Simulation summary

When rhombohedral Nb3Sb(PO4)6 in R3 is calculated with DFT-r2SCAN, the elastic constant C15 is -2.9 GPa.
When rhombohedral Bi3Mn2Sb3O14 in R-3m is calculated with r2SCAN+U, the elastic constant C11 is 277 GPa, the elastic constant C12 is 109 GPa, the elastic constant C13 is 120 GPa, the elastic constant C33 is 248 GPa, the elastic constant C44 is 85.4 GPa and the elastic constant C14 is 4.7 GPa.
We ran DFT-r2SCAN on tetragonal Sc2FeSnC in P4/mmm and found that its elastic constant C11 is 226 GPa, its elastic constant C12 is 38.6 GPa, its elastic constant C13 is 62.0 GPa, its elastic constant C33 is 222 GPa, its elastic constant C44 is 71.2 GPa and its elastic constant C66 is 53.5 GPa.
We ran DFT-r2SCAN on monoclinic Ni2ZnP2 in C2/m and found that its elastic constant C11 is 214 GPa, its elastic constant C12 is 96.2 GPa, its elastic constant C13 is 114 GPa, its elastic constant C22 is 281 GPa, its elastic constant C23 is 98.0 GPa and its elastic constant C33 is 244 GPa.
We ran DFT-r2SCAN on tetragonal Ce(CO3)2 in I-42d and found that its elastic constant C11 is 170 GPa, its elastic constant C12 is 108 GPa, its elastic constant C13 is 94.2 GPa, its elastic constant C33 is 98.2 GPa, its elastic constant C44 is 61.5 GPa and its elastic constant C66 is 39.4 GPa.
We ran DFT-r2SCAN on SrMgZn3 in P42/mmc and found that its elastic constant C11 is 54.4 GPa, its elastic constant C12 is 40.4 GPa, its elastic constant C13 is 42.4 GPa, its elastic constant C33 is 61.8 GPa, its elastic constant C44 is 35.2 GPa and its elastic constant C66 is 27.9 GPa.
We ran DFT-r2SCAN on YZn11Ge in C2/m and found that its elastic constant C44 is 62.7 GPa, its elastic constant C55 is 45.7 GPa, its elastic constant C66 is 36.5 GPa, its elastic constant C15 is -3.0 GPa, its elastic constant C25 is 5.4 GPa and its elastic constant C35 is -7.0 GPa.
When rhombohedral ordered LaSb0.5P0.5 in R-3m is calculated with r2SCAN+rVV10, the elastic constant C11 is 113 GPa, the elastic constant C12 is 35.9 GPa, the elastic constant C13 is 48.6 GPa, the elastic constant C33 is 105 GPa, the elastic constant C44 is 54.6 GPa and the elastic constant C14 is 17.8 GPa.
We ran DFT-r2SCAN on monoclinic Ca2Ir2Al in C2/c and found that its elastic constant C46 is 1.5 GPa.
We ran r2SCAN+rVV10 on Rb2NaAlCl6 in Fm-3m and found that its elastic constant C11 is 56.3 GPa, its elastic constant C12 is 14.7 GPa and its elastic constant C44 is 14.8 GPa.
We ran DFT-r2SCAN on orthorhombic NiZn2In in Cmcm and found that its elastic constant C11 is 106 GPa, its elastic constant C12 is 89.5 GPa, its elastic constant C13 is 70.6 GPa, its elastic constant C22 is 139 GPa, its elastic constant C23 is 50.1 GPa and its elastic constant C33 is 127 GPa.
When monoclinic Sr3Zn4Ga2 in C2/m is calculated with DFT-r2SCAN, the elastic constant C11 is 74.3 GPa, the elastic constant C12 is 29.7 GPa, the elastic constant C13 is 18.4 GPa, the elastic constant C22 is 87.5 GPa, the elastic constant C23 is 30.3 GPa and the elastic constant C33 is 75.3 GPa.
When triclinic Li4TeO5 in P-1 is calculated with DFT-r2SCAN, the elastic constant C45 is 23.4 GPa, the elastic constant C46 is 10.6 GPa and the elastic constant C56 is 2.4 GPa.
When rhombohedral Ba3Er4O9 in R32 is calculated with DFT-r2SCAN, the elastic constant C11 is 203 GPa, the elastic constant C12 is 87.9 GPa, the elastic constant C13 is 60.1 GPa, the elastic constant C33 is 227 GPa, the elastic constant C44 is 44.2 GPa and the elastic constant C14 is -5.7 GPa.
When cubic Sc2GaS4 in Fd-3m is calculated with DFT-r2SCAN, the elastic constant C11 is 121 GPa, the elastic constant C12 is 52.9 GPa and the elastic constant C44 is 37.3 GPa.
We ran DFT-r2SCAN on rhombohedral V2AuN in R-3m and found that its elastic constant C11 is 351 GPa, its elastic constant C12 is 121 GPa, its elastic constant C13 is 125 GPa, its elastic constant C33 is 319 GPa, its elastic constant C44 is 95.5 GPa and its elastic constant C14 is 28.3 GPa.
When monoclinic LaMo2SbO9 in C2/c is calculated with DFT-r2SCAN, the elastic constant C44 is 26.9 GPa, the elastic constant C55 is 19.7 GPa, the elastic constant C66 is 18.6 GPa, the elastic constant C15 is -3.8 GPa, the elastic constant C25 is 0.7 GPa and the elastic constant C35 is -2.2 GPa.
When tetragonal GdFe4Al8 in I4/mmm is calculated with DFT-r2SCAN, the elastic constant C11 is 279 GPa, the elastic constant C12 is 35.4 GPa, the elastic constant C13 is 40.7 GPa, the elastic constant C33 is 270 GPa, the elastic constant C44 is 72.0 GPa and the elastic constant C66 is 76.8 GPa.
We ran DFT-r2SCAN on WFe5Al4 in P4/mmm and found that its elastic constant C11 is 200 GPa, its elastic constant C12 is 97.0 GPa, its elastic constant C13 is 106 GPa, its elastic constant C33 is 240 GPa, its elastic constant C44 is 129 GPa and its elastic constant C66 is 132 GPa.
We ran DFT-r2SCAN on tetragonal Na5Er4Si4O16F in I-4 and found that its elastic constant C11 is 196 GPa, its elastic constant C12 is 89.2 GPa, its elastic constant C13 is 76.6 GPa, its elastic constant C33 is 234 GPa, its elastic constant C44 is 57.5 GPa and its elastic constant C66 is 53.3 GPa.
When orthorhombic CaIrAl2 in Pnma is calculated with DFT-r2SCAN, the elastic constant C44 is 72.0 GPa, the elastic constant C55 is 30.5 GPa and the elastic constant C66 is 68.3 GPa.
When tetragonal CaNiRhGa2 in I-4m2 is calculated with DFT-r2SCAN, the elastic constant C11 is 136 GPa, the elastic constant C12 is 72.8 GPa, the elastic constant C13 is 73.5 GPa, the elastic constant C33 is 137 GPa, the elastic constant C44 is 44.3 GPa and the elastic constant C66 is 62.3 GPa.
When tetragonal La5Co2Ge in I4/mcm is calculated with DFT-r2SCAN, the elastic constant C11 is 66.2 GPa, the elastic constant C12 is 38.4 GPa, the elastic constant C13 is 34.1 GPa, the elastic constant C33 is 68.5 GPa, the elastic constant C44 is 7.5 GPa and the elastic constant C66 is 16.2 GPa.
We ran DFT-r2SCAN on monoclinic RuBiAs in P21/c and found that its elastic constant C11 is 162 GPa, its elastic constant C12 is 93.4 GPa, its elastic constant C13 is 64.2 GPa, its elastic constant C22 is 193 GPa, its elastic constant C23 is 84.4 GPa and its elastic constant C33 is 169 GPa.